Calculated properties

tetragonal LaCoIrGe<sub>2</sub> [I-4m2]; DFT-PBEsol (remark: without LO-TO splitting); top zone-centre optical mode 269 cm-1
monoclinic La<sub>2</sub>PtGa [P2<sub>1</sub>/m]; MACE-MPA-0 (machine-learned potential) (remark: without LO-TO splitting); top zone-centre optical mode 132 cm-1
monoclinic Sr<sub>2</sub>Ni<sub>2</sub>Sn<sub>2</sub>N [C2/m]; SevenNet-l3i5 (machine-learned potential) (remark: without LO-TO splitting); top zone-centre optical mode 678 cm-1
Rb5Cl4I [C2/m]; PET-OMat-S (machine-learned potential) (remark: without LO-TO splitting); top zone-centre optical mode 127 cm-1
monoclinic Ca<sub>2</sub>O<sub>2</sub>Cl<sub>3</sub> [C2/m]; DFT-PBEsol (remark: without LO-TO splitting); top zone-centre optical mode 1144 cm-1
CaAuBi2 [I4/mmm]; DFT-r2SCAN (remark: without LO-TO splitting); top zone-centre optical mode 166 cm-1
monoclinic Ba<sub>4</sub>SbI<sub>5</sub> [C2/m]; PET-MAD-S 1.6 (machine-learned potential) (remark: doubtful; without LO-TO splitting); top zone-centre optical mode 117 cm-1
hexagonal Ti<sub>2</sub>Cu<sub>3</sub>Si [P6<sub>3</sub>/mmc]; PET-OMat-S (machine-learned potential) (remark: without LO-TO splitting); top zone-centre optical mode 398 cm-1
monoclinic Sb<sub>3</sub>AsSe<sub>6</sub> [P2<sub>1</sub>/m]; PET-OMat-S+D3(BJ) (machine-learned potential) (remark: without LO-TO splitting); top zone-centre optical mode 239 cm-1
TlHF2 [I4/mcm]; DFT-PBEsol (remark: without LO-TO splitting); top zone-centre optical mode 1481 cm-1
tetragonal Mg<sub>4</sub>RhNi [P4/mmm]; PET-OMat-S (machine-learned potential) (remark: without LO-TO splitting); top zone-centre optical mode 310 cm-1
rhombohedral Ta<sub>6</sub>V<sub>7</sub> [R-3m]; PET-OMat-S (machine-learned potential) (remark: without LO-TO splitting); top zone-centre optical mode 332 cm-1
hexagonal La<sub>3</sub>RhAl<sub>3</sub>Sn<sub>2</sub> [P-62m]; SevenNet-0 (machine-learned potential) (remark: without LO-TO splitting); top zone-centre optical mode 269 cm-1
ZrNbSi [Pnma]; PET-OMAD-S (machine-learned potential) (remark: without LO-TO splitting); top zone-centre optical mode 378 cm-1
orthorhombic HfTi<sub>2</sub>AlN [Cmcm]; SevenNet-l3i5 (machine-learned potential) (remark: without LO-TO splitting); top zone-centre optical mode 507 cm-1
VCr2Pt8 [Immm]; DFT-PBEsol (remark: without LO-TO splitting); top zone-centre optical mode 265 cm-1